{"compound": "rhombohedral LuAgSSe", "space_group": "R-3m", "system": "biaxially strained by +1.5% in the (11-20) plane", "method": "PBEsol", "lowest zone-centre optic mode frequency (negative when imaginary) [cm^-1]": 47.37, "direction-averaged optical dielectric constant": 9.220, "n_∞ (orientational average)": 3.036}
{"compound": "hexagonal Ru2Si", "space_group": "P-62m", "system": "in the unit cell of Co2Si", "method": "PBEsol", "lowest zone-centre optic mode frequency (negative when imaginary) [cm^-1]": 154.5}
{"compound": "wurtzite-derived ZnSiN2", "method": "r²SCAN+D3(BJ)-ATM", "lowest zone-centre optic mode frequency (negative when imaginary) [cm^-1]": 145.8, "direction-averaged optical dielectric constant": 4.782, "n_∞ (orientational average)": 2.187, "observed": "ZnSiN2 (Pna21): refractive index 2.179 (film, at 676.4 nm, in the basal plane, TE min guided mode, assumed to be n_x)"}
{"compound": "cubic Pt6CuSb", "space_group": "Fm-3m", "method": "PET-OMat-S (machine-learned potential)", "lowest zone-centre optic mode frequency (negative when imaginary) [cm^-1]": 16.54}